First-principles data

[PBE+D3(BJ)] GaB3Sb4 (Pmm2): DOS near E_F (about ±0.4 eV) = 0.044 states/eV per atom
[PBE+D4] Li7Mg (P-6m2), Zn substituting for Mg, 1 in 6: DOS near E_F (about ±0.4 eV) = 0.430 states/eV per atom
[DFT (LDA)] MnP-type CrAs: DOS near E_F (about ±0.4 eV) = 0.585 states/eV per atom, degree of spin polarisation around E_F = 8.80 %, max. atomic spin moment m_s = 2.723 Bohr magnetons; vs observed: ordered moment 1.7 μB (MnP type, for Cr)
[DFT (LDA)] Hf7ZrC8 (P4/mmm), S substituting for C (site 1 of 4), 12.5% S: DOS near E_F (about ±0.4 eV) = 0.198 states/eV per atom
[LAK] NiAg2Al3 (P4/mmm), neutral H interstitial, 24-atom cell: DOS near E_F (about ±0.4 eV) = 0.259 states/eV per atom
[DFT-PBE] Li3Al2 (R-3m), Sn substituting for Al, under +1% of biaxial strain in the (0001) plane ({111} on the underlying cubic axes), 1 in 14: DOS near E_F (about ±0.4 eV) = 0.181 states/eV per atom
[DFT-r2SCAN] PtPdSi2 (Pmn21), (1 0 0) surface plane, 5.3 Å slab: DOS near E_F (about ±0.4 eV) = 0.414 states/eV per atom
[DFT-r2SCAN] Y3Au4 (R-3): DOS near E_F (about ±0.4 eV) = 0.575 states/eV per atom